crystal & symmetry & system & method & quadrupole coupling eQVzz/h of ²⁷Al [MHz] & net spin on the atom (in its Voronoi cell) [electrons] \\
\hline
corundum (Al$_{2}$O$_{3}$) & - & aluminum-site calcium next to oxygen-site nitrogen (CaAl–NO), charge -1, spin 1/2, about C1 symmetry, nucleus: Al with 5 O at 1.87 to 1.99 Å and 1 N at 1.90 Å, 1.9 Å from the atom with the most spin & r2SCAN on HSE06 geometries & -5.02 & -0.001 \\
wurtzite AlN & P63mc & Mg on Al's site next to Zn on Al's site, charge -1, spin 1/2, about Cs symmetry, nucleus: Al with 4 N at 1.85 to 1.91 Å, 2.97 Å from the atom with the most spin & DD-PBE0 on HSE06 geometries & -4.23 & -0.003 \\